| Crystal | Space group | System | Method | Remark | Surface formation energy [J/m^2] |
|---|---|---|---|---|---|
| AlTa (100) surface | I4₁/amd | 9.8 Å slab | r²SCAN | - | 2.32 |
| CaO₂ (010) surface | Pna2₁ | 5.4 Å slab | PET-OMat-S (machine-learned potential) | - | 1.29 |
| Au₆In₂Sn (010) surface | C2/m | 8.0 Å slab | WC | doubtful: it includes the strain energy of another functional's geometry | 0.41 |
| Zr2TaMoC4 | R3m | (11-20) surface, 8.0 Å film | r²SCAN | - | 3.00 |
| Al₅HfRh₂ (100) surface | I4/mmm | 4.1 Å slab | HSE | doubtful: it includes the strain energy of another functional's geometry | 2.03 |
| ordered Cd₀.₆Hg₀.₄Se (112̄0) surface | R3m | 4.3 Å slab | AM05 | doubtful: it includes the strain energy of another functional's geometry | 0.26 |
| CaY₂Zn₂ (100) surface | P4/mbm | 12.3 Å slab | HISS | doubtful: it includes the strain energy of another functional's geometry | 1.03 |
| AlGaSe₃ (112̄0) surface | R3c | 12.9 Å slab | LDA | doubtful: it includes the strain energy of another functional's geometry | 0.47 |
| NbTaVW (110) surface | F4̄3m | 9.0 Å slab | GGA-PBEsol | - | 2.72 |
| PbS₂SeSn₂ (110) surface | Cmc2₁ | 17.0 Å slab | GGA-PBEsol | doubtful: the cells may differ in a second way, such as a distortion that only some of them made, so their differences needn't come from the stated change | 0.11 |
| Cu₂Ti₃ (101) surface | I4/mmm | 12.0 Å slab | PET-OMat-S (machine-learned potential) | - | 2.05 |
| RbK2I3 | Immm | (010) surface, 10.7 Å film | LDA | doubtful: it includes the strain energy of another functional's geometry | 0.13 |
| AlMn₂Mo (110) surface | Fm3̄m | 6.2 Å slab | GGA-PBEsol | - | 2.74 |
| TiV2Cr | P4/mmm | (110) surface, 4.1 Å film | LDA | doubtful: it includes the strain energy of another functional's geometry | 2.55 |
| NbTi (110) surface | Pm3̄m | 18.2 Å slab | r²SCAN | - | 1.95 |
| AsB₅P₂Sb₂ (112̄0) surface | R3m | 5.2 Å slab | HSE | doubtful: it includes the strain energy of another functional's geometry | 1.42 |